Within r²SCAN, a neutral Mo vacancy (Vac_Mo) in cubic intermetallic V₂MoRu in No. 225 (32-atom cell) is found to have a near-Fermi-level density of states (DOS, window half-width ≈ 0.4 eV) of 0.571 states/eV per atom.